* MgZn2As2P4 [P-42m], neutral Mg vacancy, 36-atom cell, from the pure elements: DFT-LDA E_form 2.0 eV
* In2SeS [Pmn21]: BLYP+D3 electron effective mass m* 0.33 m0
* InVO4 [I41/a]: HSEsol theoretical Eg 3.0 eV
* iridium nickel silicide (IrNiSi2) [Pmn21, no. 31]: RPBE density of states N(E) averaged over approximately EF ± 0.2 eV 0.178 states/eV per atom
* ZrTiO4 [I-4m2], (100) surface, 5.8 Å film: SevenNet-l3i5+D3(BJ) (machine-learned potential) surface energy per unit area 0.9 J m-2
* indium gallium aluminum arsenide (InGa2Al2As5) [Imm2, no. 44], iron dopant on a gallium site (site 2 of 2), site fraction 1/6: revTPSS (remark: doubtful: the moment doesn't fit the electron count, so bands are partly filled on this k-mesh) cell spin magnetic moment 4.875 μB, max. atomic spin moment ms 3.390 μB
* sodium manganese chloride (Na2MnCl4) [Pbam, no. 55], (010) facet, t_film = 6.0 Å: revPBE (remark: doubtful: it includes the strain energy of another functional's geometry) surface energy per unit area 0.2 J m-2
* zirconium titanium oxide (Zr3TiO8) [I-42m, no. 121]: DFT (PBEsol) theoretical largest energy gap near the Fermi level 3.383 eV, theoretical HOMO-LUMO gap 3.383 eV